Calculated properties

With LAK on r2SCAN geometries, we obtain for a Zn atom (bonded to 4 O; 3.99 Å from the defect) at interstitial H (charge +1; as a hydroxyl; nearest metals Zn at 2.3 Å, Zn at 2.4 Å, Zn at 2.5 Å, Zn at 2.8 Å and In at 3.3 Å) in a-InZnO (In:Zn = 1:3) (remark: such values missed their lab check; a learned potential made the glass; includes a lasting rearrangement of the glass) a C_Q (e²qQ/h) of ⁶⁷Zn of 35.4 MHz.
With LAK on r2SCAN geometries, we obtain for a Zn atom (bonded to 4 O; 3.54 Å from the defect) at an O vacancy (charge +2; the missing O was bonded to 1 Ga and 3 Zn; nearest metals Zn at 2.3 Å, Zn at 2.4 Å, Zn at 2.6 Å, Ga at 3.0 Å and Zn at 3.4 Å) in amorphous In-Ga-Zn oxide (In:Ga:Zn = 2:1:3) (remark: such values missed their lab check; a learned potential made the glass) a C_Q (e²qQ/h) of ⁶⁷Zn of 20.3 MHz.
Calculations on a Zn atom (bonded to 4 O; 3.78 Å from the defect) at an O vacancy (charge +2; the missing O was bonded to 1 In and 3 Zn; nearest metals Zn at 2.0 Å, Zn at 2.2 Å, Zn at 2.5 Å, In at 2.6 Å and In at 3.3 Å) in a-InZnO (In:Zn = 1:5) with LAK on r2SCAN geometries (remark: such values missed their lab check; a learned potential made the glass; the sign means little, as η is near 1) yield a C_Q (e²qQ/h) of ⁶⁷Zn of -20.0 MHz.
Calculations on a Zn atom (with a share of the trapped electrons; neighbours O at 1.96 and 1.98 Å; H at 2.00 Å; nearest metal Ga at 2.47 Å; 1.53 Å from the defect) at an O vacancy holding one H (charge -1; as H on metal; the missing O was bonded to 1 In, 1 Ga and 1 Zn; nearest metals Zn at 1.5 Å, Ga at 1.8 Å, In at 2.0 Å, Ga at 2.7 Å and Zn at 3.5 Å) in amorphous indium gallium zinc oxide with an atomic ratio of In:Ga:Zn = 2:1:1 with LAK on r2SCAN geometries (remark: such values missed their lab check; a learned potential made the glass; the structure isn't a minimum in HSE06; it may ionize in a larger cell; metals trap two of the electrons, and in HSE06 such forms are almost never as stable as charge +1) yield a C_Q (e²qQ/h) of ⁶⁷Zn of 43.4 MHz and an EFG tensor asymmetry of 0.38.
Calculations on a Zn atom (bonded to 4 O; 3.13 Å from the defect) at interstitial H (charge -1; as a hydroxyl; nearest metals Ga at 2.4 Å, Ga at 2.6 Å, Ga at 2.9 Å, Zn at 3.0 Å and Ga at 3.1 Å) in a-GaZnO (Ga:Zn = 2:1) with r2SCAN meta-GGA (remark: such values missed their lab check; a learned potential made the glass; metals trap two of the electrons) yield a C_Q (e²qQ/h) of ⁶⁷Zn of 35.8 MHz and an EFG tensor asymmetry of 0.25.
Calculations on a Zn atom (bonded to 5 O; to 4 O without the defect; 3.72 Å from the defect) at an O vacancy (charge +2; the missing O was bonded to 4 Zn; nearest metals Zn at 1.6 Å, Zn at 1.9 Å, Zn at 2.2 Å, Zn at 2.5 Å and Zn at 3.1 Å) in a-GaZnO (Ga:Zn = 1:5) with HSE06 on r2SCAN geometries (remark: such values missed their lab check; a learned potential made the glass; includes a lasting rearrangement of the glass) yield a C_Q (e²qQ/h) of ⁶⁷Zn of -9.8 MHz.
With HSE06 on r2SCAN geometries, we obtain for a Zn atom (neighbours O at 1.95, 1.95 and 2.05 Å; H at 1.75 Å; nearest metal Zn at 2.86 Å; 1.75 Å from the defect) at interstitial H (charge -1; as H on metal; nearest metals Zn at 1.7 Å, Zn at 1.8 Å, Zn at 1.9 Å, Zn at 2.6 Å and Zn at 3.3 Å) in a-GaZnO (Ga:Zn = 1:2) (remark: such values missed their lab check; a learned potential made the glass; usually not the lowest form at this charge) a C_Q (e²qQ/h) of ⁶⁷Zn of -22.3 MHz and an EFG tensor asymmetry of 0.10.
Calculations on a Zn atom (bonded to 4 O; 3.76 Å from the defect) at an O vacancy (charge +2; the missing O was bonded to 1 Ga and 2 Zn; nearest metals Zn at 1.9 Å, Ga at 2.4 Å, Zn at 2.4 Å, Ga at 2.7 Å and Zn at 2.8 Å) in a-GaZnO (Ga:Zn = 1:1) with HSE06 on r2SCAN geometries (remark: such values missed their lab check; a learned potential made the glass; the sign means little, as η is near 1) yield a C_Q (e²qQ/h) of ⁶⁷Zn of -21.3 MHz.
With r2SCAN meta-GGA, we obtain for a Zn atom (bonded to 5 O; 3.87 Å from the defect) at an O vacancy holding one H (charge +1; as H on metal; the missing O was bonded to 2 In and 2 Zn; nearest metals Zn at 1.8 Å, In at 2.2 Å, In at 2.2 Å, Zn at 2.9 Å and Zn at 3.5 Å) in amorphous In-Ga-Zn oxide (In:Ga:Zn = 5:1:3) (remark: such values missed their lab check; a learned potential made the glass) a C_Q (e²qQ/h) of ⁶⁷Zn of 17.5 MHz and an EFG tensor asymmetry of 0.83.
Calculations on a Zn atom (bonded to 4 O at 1.89 to 2.14 Å) in amorphous indium gallium zinc oxide with an atomic ratio of In:Ga:Zn = 3:2:1 (defect-free, melt-quenched sample 3) with r2SCAN with semicore states (remark: such values missed their lab check; a learned potential made the glass) yield a C_Q (e²qQ/h) of ⁶⁷Zn of 28.7 MHz.
Calculations on a Zn atom (bonded to 4 O; 3.89 Å from the defect) at interstitial H (charge -1; as H on metal; nearest metals In at 1.9 Å, In at 1.9 Å, In at 2.5 Å, In at 3.1 Å and In at 3.4 Å) in a-InZnO (In:Zn = 2:1) with HSE06 on r2SCAN geometries (remark: such values missed their lab check; a learned potential made the glass; the structure isn't a minimum in HSE06; usually not the lowest form at this charge; includes a lasting rearrangement of the glass) yield a C_Q (e²qQ/h) of ⁶⁷Zn of -24.1 MHz.
Calculations on a Zn atom (bonded to 4 O at 1.88 to 2.02 Å) in amorphous indium gallium zinc oxide with an atomic ratio of In:Ga:Zn = 5:1:6 (defect-free, melt-quenched sample 6) with LAK on r2SCAN geometries (remark: such values missed their lab check; a learned potential made the glass) yield a C_Q (e²qQ/h) of ⁶⁷Zn of 25.0 MHz.